DFT results

At the PET-OMat-S (machine-learned potential) level, orthorhombic Pb<sub>2</sub>BiTaO<sub>6</sub> (space group Amm2) (-0.75% biaxial strain in the (001) plane) shows an energy relative to the unstrained cell of 0.624 meV/atom and a mean in-plane stress, positive in tension of -0.725 GPa.

At the PET-OMat-S (machine-learned potential) level, TiNbRu4Al2 (space group R-3m) (+1% biaxial strain in the (0001) plane, other dimensions held) shows an energy relative to the unstrained cell of 4.274 meV/atom and a mean in-plane stress, positive in tension of 4.629 GPa.

At the SevenNet-0 (machine-learned potential) level, Zr6Al2CO (space group C2/m) (+2.4% biaxial strain in the (001) plane, other dimensions held) shows an energy relative to the unstrained cell of 17.08 meV/atom and a mean in-plane stress, positive in tension of 6.014 GPa.

According to EAM (force field), TiTa (space group Cmmm) (+1.2% uniaxial strain along [100]) has an energy relative to the unstrained cell of 0.558 meV/atom and a uniaxial stress, positive in tension of 0.830 GPa.

At the SevenNet-0 (machine-learned potential) level, wurtzite ZnO (space group P6<sub>3</sub>mc) (-0.75% biaxial strain in the (0001) plane) shows an energy relative to the unstrained cell of 0.919 meV/atom and a mean in-plane stress, positive in tension of -1.585 GPa.

At the GGA-PBE level, CuPt-ordered Ga<sub>2</sub>PAs (space group R3m) (+2.4% uniaxial strain along [0001]) shows an energy relative to the unstrained cell of 5.010 meV/atom and a uniaxial stress, positive in tension of 3.128 GPa.

At the PET-OMat-S (machine-learned potential) level, MnFeNi6 (space group P4/mmm) (-3.6% biaxial strain in the (001) plane, other dimensions held) shows an energy relative to the unstrained cell of 36.35 meV/atom and a mean in-plane stress, positive in tension of -15.61 GPa.

According to GGA-PBEsol, cubic SrHF (space group F-43m) (-0.75% biaxial strain in the (001) plane) has an energy relative to the unstrained cell of 0.795 meV/atom and a mean in-plane stress, positive in tension of -0.822 GPa.

According to GGA-PBEsol, rhombohedral In<sub>5</sub>P<sub>4</sub>As (space group R3m) (+4.5% shear strain between [0001] and [1-100]) has an energy relative to the unstrained cell of 4.377 meV/atom and a shear stress of 1.180 GPa.

At the PET-OMAD-S (machine-learned potential) level, IrCuAl2 (space group Cmme) (-1.2% biaxial strain in the (010) plane) shows an energy relative to the unstrained cell of 4.431 meV/atom and a mean in-plane stress, positive in tension of -4.635 GPa.

At the PET-OMat-S (machine-learned potential) level, monoclinic MnFe<sub>3</sub> (space group C2/m) (+1% biaxial strain in the (001) plane) shows an energy relative to the unstrained cell of 1.019 meV/atom and a mean in-plane stress, positive in tension of 1.467 GPa.

At the PET-OMat-S (machine-learned potential) level, rhombohedral CaLa<sub>2</sub>FeO<sub>6</sub> (space group R-3) (+1% uniaxial strain along [0001], other dimensions held) shows an energy relative to the unstrained cell of 0.648 meV/atom and a uniaxial stress, positive in tension of 1.482 GPa.

At the rigid-ion Morse (force field) level, cubic Sc2O3 (space group Ia-3) (+3.38% shear strain between [001] and [110]) shows an energy relative to the unstrained cell of 4.297 meV/atom and a shear stress of 3.378 GPa.

At the SevenNet-l3i5 (machine-learned potential) level, 10H-SiC (space group P3m1) (+2.4% biaxial strain in the (0001) plane) shows an energy relative to the unstrained cell of 18.18 meV/atom and a mean in-plane stress, positive in tension of 11.24 GPa.

At the PBEsol+D3(BJ) level, trigonal In<sub>6</sub>AsSb<sub>5</sub> (space group P3m1) (+3% biaxial strain in the (0001) plane, other dimensions held) shows an energy relative to the unstrained cell of 19.99 meV/atom and a mean in-plane stress, positive in tension of 2.991 GPa.

According to SevenNet-0+D3(BJ) (machine-learned potential), rhombohedral MoSeTe (space group R3m) (+4.5% shear strain between [1-100] and [0001]) has an energy relative to the unstrained cell of 1.642 meV/atom and a shear stress of 0.559 GPa.